DFT results

Mo at the coincidence interface of Ir(111) with N-terminated TiN(111), most stable interstitial site, one solute atom per 1.02 nm², matched at 16:13 surface cells, rotated by 13.9°, TiN strained by 0.8% and 0.8% / r²SCAN (remark: not checked against measurements; an idealized interface, with no sites tried inside the TiN) / segregation energy from a substitutional site in bulk Ir (negative if bound) -0.64 eV
Mo solute atom at the Σ3 (111) symmetric tilt grain boundary about [1$\bar{1}$0] in fcc Ir, solute concentration at the boundary of 1 atom/0.77 nm² / GGA-PBEsol (remark: the same calculation in r2SCAN missed its lab check) / segregation energy from a substitutional site in bulk Ir (negative if bound) (most stable site) -0.08 eV